Computed values

| Compound | Symmetry | Case | Theory | Volume [Å³/atom] |
|---|---|---|---|---|
| MgScGaO4 | R3m | +0.5% uniaxial strain along [0001] | PBEsol | 11.3 |
| ordered Ta0.5Nb0.5 | P21/m, monoclinic | - | vdW-DF | 18.7 |